{"compound": "tetragonal BaAg2GeS4", "space_group": "I-42m", "method": "r2SCANh", "magnetic moment [μB per atom]": 0.0}
{"compound": "orthorhombic Sc5O3N3", "space_group": "Cmcm", "method": "DFT-HSE06", "calculated Eg^dir [eV]": 2.60}
{"compound": "orthorhombic Cu3BSe3", "space_group": "Pnma", "system": "(010)-oriented surface", "method": "r2SCAN+rVV10", "specific surface energy [J/m²]": 0.5}
{"compound": "orthorhombic GeSi11C12", "space_group": "Pmc2_1", "system": "(010)-oriented surface, against: water", "method": "band alignment in G0W0 (on r2SCAN's bands)", "IP (G0W0) [eV]": 6.34, "E_vac − E_CBM (G_0W_0) [eV]": 2.97, "G0W0 driving force for photocatalytic hydrogen evolution at pH 7 [eV]": 1.05, "G0W0 driving force for oxygen evolution at pH 7 [eV]": 1.09, "lower of the G0W0 driving forces for HER and OER on the most stable facet at pH 7 [eV]": 1.05}
{"compound": "tetragonal digallium pentatelluride", "space_group": "I4/m", "method": "r2SCAN+rVV10", "shear modulus μ [GPa]": 21, "Young's modulus (Y) [GPa]": 49}
{"compound": "orthorhombic Li11Ti24N36 (lithium titanium nitride)", "space_group": "Pmmm", "method": "DFT-r2SCAN", "formation enthalpy [eV atom⁻¹]": -1.6}
{"compound": "tetragonal calcium tetrafluoroborate", "space_group": "P4/nnc", "method": "DFT-r2SCAN", "B0 [GPa]": 25}
{"compound": "rhombohedral Sr2MgCdAs2Te", "space_group": "R3m", "system": "(01-15)-oriented surface", "method": "r2SCAN+rVV10", "specific surface energy [J/m²]": 0.5}
{"compound": "monoclinic Nb3V7O20 (niobium vanadium oxide)", "space_group": "Cm", "system": "(010)-oriented surface", "method": "DFT-r2SCAN", "specific surface energy [J/m²]": 0.8}
{"compound": "tetragonal Ta-W-Sn compound Ta2W9Sn", "space_group": "I4/mmm", "method": "DFT-r2SCAN", "shear modulus μ [GPa]": 121, "Young's modulus (Y) [GPa]": 313}
{"compound": "triclinic FeGe16Si6O44(PO4)", "space_group": "P1", "method": "DFT-HSE06", "calculated energy gap [eV]": 4.8}
{"compound": "monoclinic CuIn17Sb6S36", "space_group": "Pm", "system": "(20-1)-oriented surface", "method": "DFT-r2SCAN", "remark": "may be polar", "specific surface energy [J/m²]": 0.3}
{"compound": "triclinic K4Hf3Ti9N16 (potassium hafnium titanium nitride)", "space_group": "P1", "method": "DFT-r2SCAN", "B0 [GPa]": 165}
{"compound": "tetragonal vanadium(II) fluoride", "space_group": "I4/m", "method": "r2SCAN+U", "shear modulus μ [GPa]": 12, "Young's modulus (Y) [GPa]": 33}
{"compound": "triclinic Sc6TiNb5O24 (scandium titanium niobium oxide)", "space_group": "P-1", "method": "DFT-r2SCAN", "B0 [GPa]": 173}
{"compound": "TiTa4N5", "space_group": "P-62m", "method": "DFT-r2SCAN", "shear modulus μ [GPa]": 191, "Young's modulus (Y) [GPa]": 477}
{"compound": "Tl2WO6", "space_group": "C2/c", "method": "DFT-HSE06", "volume [A^3/atom]": 13}
{"compound": "Ni8Zn3GeSi12", "space_group": "F-43m", "method": "DFT-r2SCAN", "calculated energy gap [eV]": 0.0}
{"compound": "tetragonal Ta-Re-Al compound Ta3Re4Al", "space_group": "I4/mmm", "method": "DFT-PBEsol", "volume [A^3/atom]": 16}
{"compound": "sillenite bismuth silicon oxide", "method": "DFT-r2SCAN", "⟨γ⟩_Wulff [J/m²]": 0.57, "proportion of the equilibrium particle surface occupied by the dominant facet type [%]": 35, "flatness of the Wulff construction": 1, "elongation of the equilibrium morphology": 1, "sphericity of the Wulff shape": 0.98, "5 nm particle formation energy [eV atom⁻¹]": -1.399}
{"compound": "hexagonal La3AgSiSe7", "space_group": "P6_3", "method": "r2SCAN+rVV10", "shear modulus μ [GPa]": 31, "Young's modulus (Y) [GPa]": 78}
{"compound": "tetragonal HfZr2GeO8", "space_group": "I-42m", "method": "DFT-HSE06", "calculated energy gap [eV]": 5.8}
{"compound": "rhombohedral BaAgAl4Si2 (barium silver aluminum silicide)", "space_group": "R-3m", "method": "DFT-PBEsol", "specific surface energy of the easiest face in its most favourable termination [J/m²]": 0.86, "electron work function for the energetically most favorable surface orientation and termination [eV]": 1.62}
{"compound": "orthorhombic Cd5(SH)S4Br", "space_group": "Pmn2_1", "method": "HSE06+D3", "calculated Eg^dir [eV]": 2.36, "calculated electronic band gap Eg with SOC included [eV]": 2.34, "volumetric mass density [g cm⁻³]": 4.85, "E_hull (compound itself excluded from the hull) [meV per atom]": 14}